| formula | space group | functional | screening wave vector [Å⁻¹] |
|---|---|---|---|
| Cd5S4Cl2 | Cm | a fit to the RPA's screening (on r2SCAN's bands) | 1.22 |
| AlSeBr | Pca21 | a fit to the RPA's screening (on r2SCAN's bands) | 1.18 |
| sodium lithium telluride (NaLiTe) | P63mc | a fit to the RPA's screening (on r2SCAN's bands) | 1.10 |
| K2NiF4-type HfSr2O4 | - | a fit to the RPA's screening (on r2SCAN's bands) | 1.40 |
| Tl2PbTe2 | R-3m | a fit to the RPA's screening (on r2SCAN's bands) | 1.12 |
| Ba2Na2OTe2 | I4/mmm | a fit to the RPA's screening (on r2SCAN's bands) | 1.15 |
| Fr3AlCl6 | R-3c | a fit to the RPA's screening (on r2SCAN's bands) | 1.22 |
| SnP2Se2S4 | P1 | a fit to the RPA's screening (on r2SCAN's bands) | 1.23 |
| potassium magnesium hydride (K2MgH4) | I4/mmm | a fit to the RPA's screening (on r2SCAN's bands) | 1.19 |
| magnesium cadmium sulfide (MgCdS2) | F-43m | a fit to the RPA's screening (on r2SCAN's bands) | 1.20 |
| B3 MgSe | - | a fit to the RPA's screening (on r2SCAN's bands) | 1.13 |
| Ba3Si4H2 | P42/mnm | a fit to the RPA's screening (on r2SCAN's bands) | 1.16 |
| ZnSO4 | I-4 | a fit to the RPA's screening (on r2SCAN's bands) | 1.36 |
| strontium tin selenide (Sr3SnSe4) | Fmm2 | a fit to the RPA's screening (on r2SCAN's bands) | 1.17 |
| lithium tin nitride (Li2SnN2) | P-3m1 | a fit to the RPA's screening (on r2SCAN's bands) | 1.37 |
| Ba2PBr | Fd-3m | a fit to the RPA's screening (on r2SCAN's bands) | 1.15 |
| MgK4Te3O12 | R-3m | a fit to the RPA's screening (on r2SCAN's bands) | 1.37 |
| In2Se2S | R3m | a fit to the RPA's screening (on r2SCAN's bands) | 1.21 |
| sodium bismuth hafnium oxide (NaBiHf2O6) | Pmc21 | a fit to the RPA's screening (on r2SCAN's bands) | 1.38 |
| lithium barium antimonide (LiBaSb) | P63/mmc | a fit to the RPA's screening (on r2SCAN's bands) | 1.11 |
| barium silver tin selenide (BaAg2SnSe4) | I222 | a fit to the RPA's screening (on r2SCAN's bands) | 1.20 |
| lithium aluminum phosphide (Li3AlP2) | Ibam | a fit to the RPA's screening (on r2SCAN's bands) | 1.17 |
| In2IBr | Amm2 | a fit to the RPA's screening (on r2SCAN's bands) | 1.13 |
| Rb2SbBrCl4 | P1 | a fit to the RPA's screening (on r2SCAN's bands) | 1.21 |
| RbTlSbF5 | Cm | a fit to the RPA's screening (on r2SCAN's bands) | 1.31 |
| rubidium calcium magnesium iodide (Rb2CaMgI6) | Fm-3m | a fit to the RPA's screening (on r2SCAN's bands) | 1.13 |
| indium gallium selenide (InGaSe3) | R3m | a fit to the RPA's screening (on r2SCAN's bands) | 1.21 |
| elpasolite-type AlNaRb2F6 | - | a fit to the RPA's screening (on r2SCAN's bands) | 1.48 |
| lithium aluminum hydride (LiAlH4) | I-4 | a fit to the RPA's screening (on r2SCAN's bands) | 1.06 |
| rubidium sodium cadmium telluride (RbNaCdTe2) | I-4m2 | a fit to the RPA's screening (on r2SCAN's bands) | 1.11 |
| LiBeH3 | C2/c | a fit to the RPA's screening (on r2SCAN's bands) | 1.21 |
| Bi2SeS2 | P-3m1 | a fit to the RPA's screening (on r2SCAN's bands) | 1.18 |